Simulation summary

CdNa$_{3}$SbSe$_{4}$ (P2$_{1}$/c) by r²SCAN+rVV10 → Cd 4d orbital occupancy per atom 10, occupied Cd 4d band centre relative to the VBM -7.77 eV, Sb 5s orbital occupancy per atom 1.8, occupied Sb 5s band centre relative to the VBM -8.44 eV, Sb 5p orbital occupancy per atom 2.6, Se 4p orbital occupancy per atom 5.0
Al$_{5}$Pt$_{3}$La$_{2}$ (Ibam) by DFT-r2SCAN → Al 3p orbital occupancy per atom 2.1, occupied Al 3p band centre relative to E$_{F}$ -3.17 eV
CrSbS$_{2}$ (Pc) by r²SCAN+rVV10 → S 3p orbital occupancy per atom 4.6, occupied S 3p band centre relative to E$_{F}$ -3.75 eV
SnAgBa (P6$_{3}$/mmc) by DFT-r2SCAN → Sn 5p orbital occupancy per atom 3.7, occupied Sn 5p band centre relative to E$_{F}$ -1.24 eV
Ca4Ce3NpN8 (R-3m) by DFT-r2SCAN → Ce 5d orbital occupancy per atom 1.7, occupied Ce 5d band centre relative to the VBM -2.63 eV, Ce 4f orbital occupancy per atom 0.9, occupied Ce 4f band centre relative to the VBM -1.64 eV, Np 6d orbital occupancy per atom 1.7, occupied Np 6d band centre relative to the VBM -2.70 eV
Ni$_{3}$Co$_{2}$As$_{2}$ (Ibam) by DFT-r2SCAN → As 4p orbital occupancy per atom 3.8, occupied As 4p band centre relative to E$_{F}$ -5.62 eV
TaGeSi (P4/nmm) by DFT-r2SCAN → Si 3p orbital occupancy per atom 2.8, occupied Si 3p band centre relative to E$_{F}$ -4.19 eV
RbFeTiS3 (Cmcm) by DFT-r2SCAN → S 3p orbital occupancy per atom 4.8, occupied S 3p band centre relative to the VBM -4.00 eV
Ba$_{5}$SiBi$_{2}$ (Pnma) by r²SCAN+rVV10 → Bi 6p orbital occupancy per atom 4.9, occupied Bi 6p band centre relative to the VBM -1.10 eV
Pu$_{2}$Rb$_{5}$F$_{12}$ (C2/m) by r²SCAN+U → F 2p orbital occupancy per atom 5.6, occupied F 2p band centre relative to E$_{F}$ -4.88 eV
SrCuMnSe3 (Cmcm) by DFT-r2SCAN → Cu 3d orbital occupancy per atom 9.7, occupied Cu 3d band centre relative to E$_{F}$ -2.31 eV, Mn 3d orbital occupancy per atom 5.3, occupied Mn 3d band centre relative to E$_{F}$ -3.38 eV, Se 4p orbital occupancy per atom 5.0, occupied Se 4p band centre relative to E$_{F}$ -2.94 eV
InAu$_{2}$AgBa (I$\bar{4}$m2) by DFT-r2SCAN → Ba 5p orbital occupancy per atom 6.0, occupied Ba 5p band centre relative to E$_{F}$ -13.72 eV, Ag 4d orbital occupancy per atom 9.9, occupied Ag 4d band centre relative to E$_{F}$ -4.66 eV, Au 5d orbital occupancy per atom 9.7, occupied Au 5d band centre relative to E$_{F}$ -4.53 eV
Zn$_{2}$Rh$_{4}$MnGe (P4/mmm) by DFT-r2SCAN → Ge 4s orbital occupancy per atom 1.4, occupied Ge 4s band centre relative to E$_{F}$ -9.84 eV, Ge 4p orbital occupancy per atom 2.9, occupied Ge 4p band centre relative to E$_{F}$ -4.67 eV
C$_{8}$H$_{16}$N$_{2}$O$_{2}$S$_{2}$ (P2$_{1}$/c) by r²SCAN+rVV10 → N 2p orbital occupancy per atom 3.4, occupied N 2p band centre relative to the VBM -6.04 eV, S 3p orbital occupancy per atom 4.4, occupied S 3p band centre relative to the VBM -1.44 eV
AlTlSe$_{2}$ (I4/mcm) by r²SCAN+rVV10 → Tl 6s orbital occupancy per atom 1.8, occupied Tl 6s band centre relative to the VBM -4.45 eV, Tl 6p orbital occupancy per atom 1.0, Al 3p orbital occupancy per atom 1.6, Se 4p orbital occupancy per atom 4.6, occupied Se 4p band centre relative to the VBM -2.25 eV
HgBaK$_{2}$F$_{6}$ (P2$_{1}$/c) by DFT-r2SCAN → K 3p orbital occupancy per atom 6.0, occupied K 3p band centre relative to the VBM -10.73 eV, Ba 5p orbital occupancy per atom 5.9, occupied Ba 5p band centre relative to the VBM -9.52 eV, Hg 5d orbital occupancy per atom 9.9, occupied Hg 5d band centre relative to the VBM -3.57 eV
Al$_{7}$NiLa$_{2}$ (I4$_{1}$md) by DFT-r2SCAN → La 5d orbital occupancy per atom 2.3, occupied La 5d band centre relative to E$_{F}$ -2.33 eV, La 4f orbital occupancy per atom 0.2, occupied La 4f band centre relative to E$_{F}$ -1.70 eV, Ni 3d orbital occupancy per atom 8.9, occupied Ni 3d band centre relative to E$_{F}$ -2.18 eV
Ga$_{2}$Pt$_{2}$Sc (P2$_{1}$/m) by DFT-r2SCAN → Ga 4p orbital occupancy per atom 2.3, occupied Ga 4p band centre relative to E$_{F}$ -3.72 eV
PdAgTe$_{2}$ (Pmma) by DFT-r2SCAN → Ag 4d orbital occupancy per atom 9.8, occupied Ag 4d band centre relative to E$_{F}$ -4.68 eV, Pd 4d orbital occupancy per atom 9.2, occupied Pd 4d band centre relative to E$_{F}$ -3.36 eV, Te 5s orbital occupancy per atom 1.9, occupied Te 5s band centre relative to E$_{F}$ -11.73 eV
PdRhRuNb (Pmmm) by DFT-r2SCAN → Nb 4d orbital occupancy per atom 4.0, occupied Nb 4d band centre relative to E$_{F}$ -3.13 eV, Ru 4d orbital occupancy per atom 7.3, occupied Ru 4d band centre relative to E$_{F}$ -2.51 eV, Rh 4d orbital occupancy per atom 8.2, occupied Rh 4d band centre relative to E$_{F}$ -3.00 eV
PdAg$_{2}$F$_{7}$ (C2/c) by DFT-r2SCAN → Ag 4d orbital occupancy per atom 9.6, occupied Ag 4d band centre relative to the VBM -1.80 eV, Pd 4d orbital occupancy per atom 7.6, occupied Pd 4d band centre relative to the VBM -4.13 eV, F 2p orbital occupancy per atom 5.6, occupied F 2p band centre relative to the VBM -3.64 eV
Sc2ZrGaN (P4/mmm) by DFT-r2SCAN → Sc 3d orbital occupancy per atom 1.8, occupied Sc 3d band centre relative to E$_{F}$ -2.42 eV, Zr 4d orbital occupancy per atom 2.9, occupied Zr 4d band centre relative to E$_{F}$ -2.48 eV, Ga 4s orbital occupancy per atom 1.2, occupied Ga 4s band centre relative to E$_{F}$ -6.97 eV
LaZr4Se8 (R-3m) by r²SCAN+rVV10 → La 5d orbital occupancy per atom 1.9, La 4f orbital occupancy per atom 0.3, occupied La 4f band centre relative to E$_{F}$ -2.47 eV, Zr 4d orbital occupancy per atom 2.8, Se 4p orbital occupancy per atom 4.5, occupied Se 4p band centre relative to E$_{F}$ -3.83 eV
Y2Ni3CuAs4 (P-4m2) by DFT-r2SCAN → Y 4d orbital occupancy per atom 2.2, Ni 3d orbital occupancy per atom 8.9, occupied Ni 3d band centre relative to E$_{F}$ -2.37 eV, Cu 3d orbital occupancy per atom 9.7, occupied Cu 3d band centre relative to E$_{F}$ -3.75 eV, As 4s orbital occupancy per atom 1.6